DFT results

Formula	Symmetry	Functional	Shear modulus [GPa]	Young's modulus [GPa]	Poisson ratio	Density [g/cm³]	Hydrostatic bulk modulus [GPa]	Universal anisotropy index
Fe3CuSb12	No. 148	r²SCAN	54.9	134	0.22	7.30	79.8	0.20